| Compound | Space group | Method | Result |
|---|---|---|---|
| InBPSb | P3m1, #156 | PET-MAD-S 1.6 (machine-learned potential) | arithmetic mean of the Voigt and Reuss shear moduli 42.13 GPa; polycrystalline Young's modulus (Hill) 106.8 GPa; C11 139.7 GPa; C12 45.85 GPa; C13 31.07 GPa; C33 196.7 GPa |
| Al2GaN3 | I4/mmm, #139 | PBEsol | arithmetic mean of the Voigt and Reuss shear moduli 199.2 GPa; polycrystalline Young's modulus (Hill) 473.9 GPa; C11 574.6 GPa; C12 21.18 GPa; C13 170.5 GPa |